Calculated properties

## Au3BiInSb(001) surface in P21/m, #11, 8.8 Å film
HLE17 results
density of states within about 0.2 eV of the Fermi level: 0.413 states/eV per atom

## intermetallic NiPt(11-20) surface in P3m1, #156, 6.7 Å film
DFT-PBEsol results
density of states within about 0.2 eV of the Fermi level: 1.672 states/eV per atom
spin polarisation near the Fermi level: -50.76 %
largest spin moment on one atom: 0.894 μB

## intermetallic Mn6Rh5Pd(010) surface in Cmmm, #65, 12.7 Å film
DFT-r2SCAN results
density of states within about 0.2 eV of the Fermi level: 0.695 states/eV per atom
spin polarisation near the Fermi level: 40.86 %
largest spin moment on one atom: 4.247 μB

## Fe7Ga3 in C2/m, (100) surface, 12.7 Å film
DFT-r2SCAN results
density of states within about 0.2 eV of the Fermi level: 0.530 states/eV per atom
spin polarisation near the Fermi level: -38.07 %
largest spin moment on one atom: 2.978 μB